DFT results

According to r2SCAN+rVV10, the (11$\bar{2}$0) face of double perovskite La$_{2}$FeCoO$_{6}$ in R$\bar{3}$, No. 148 (t$_{film}$ = 8.2 Å) (remark: doubtful: it includes the strain energy of another functional's geometry) has a γ$_{surf}$ of 1.5 J m-2.
At the r2SCAN+D3(BJ) level, neutral Cu in an interstitial position in Hf$_{2}$TiTe$_{6}$ in R$\bar{3}$, No. 148 (simulation box of 36 atoms) shows a density of states within about 0.4 eV of the Fermi energy of 0.401 states/eV per atom.
According to PBEsol, a (100) film of BaAu3Ge (about 12 Å thick (on the ordered crystal's own axes), with Zn for the outermost Au) has a work function of 3.7 eV.
At the TM level, the neutral Sb vacancy (site 2 of 3) in Ga$_{2}$Al$_{6}$As$_{5}$Sb$_{3}$ in Cm, No. 8 (48-atom cell, chemical potentials of the pure elements) (remark: doubtful: it includes the strain energy of another functional's geometry) shows an E$_{form}$ of 2.7 eV.
According to r2SCAN, Pt$_{6}$Ni$_{5}$P in Immm, No. 71 has a magnetic moment per atom of 0.5 μB per atom.
At the PBEsol level, Hf-site Ta in Hf$_{2}$Ge in I4/mcm, No. 140 (on 1 of 16 sublattice sites) shows a substitution energy E$_{sub}$ of 0.5 eV.
At the PBEsol level, HgZn$_{4}$Se$_{3}$STe in Pm, No. 6 shows a density ρ of 5.959 g/cc, an average nearest-neighbor distance of 2.448 Å, a unit-cell parameter a of 7.019 Å, a lattice parameter b of 4.046 Å, a unit-cell parameter c of 17.01 Å and an angle between the a and c axes of the conventional cell of 97.88 degrees.
At the HSE06 level, In-site Zn in InGa$_{2}$AlP$_{4}$ in Pm, No. 6 (on 1 of 4 sublattice sites) shows a calculated largest E$_{g}$ near the Fermi energy of 1.949 eV and a calculated E$_{LUMO}$ − E$_{HOMO}$ of 0.000 eV.